{"compound": "SiO₂(101) (α-cristobalite, 4.9 single silanols/nm²)", "system": "band of the O-H stretch of OH bonded to Hf (the lower in wavenumber of 2 such; one mode per cell) at the reacting site after the step O-HfCl2(OH)* + H2O → O-HfCl(OH)2* + HCl (earlier: HfCl4 binds at O-H and loses Cl as HCl, then H2O replaces the grafted group's Cl with OH, releasing HCl), cell covering 1.6 square nanometres", "method": "PBEsol", "remark": "such values missed their lab check in r2SCAN+rVV10; the product may have lower forms", "ν̃_harm [cm-1]": 3711}